amorphous InGaZnO4 of low density (4.75 g/cm³), O atom (bonded to 2 In, 1 Ga and 1 Zn; 2.84 Å from the defect) at an O vacancy holding two H (charge 0; as two H on metals; the missing O was bonded to 1 In and 3 Zn; nearest metals Zn at 1.9 Å, In at 2.0 Å, Zn at 2.1 Å, Zn at 2.9 Å and Zn at 3.1 Å) / r2SCAN (remark: such values missed their lab check; a learned potential made the glass) / quadrupole coupling C_Q of ¹⁷O 3.45 MHz / field-gradient asymmetry η 0.48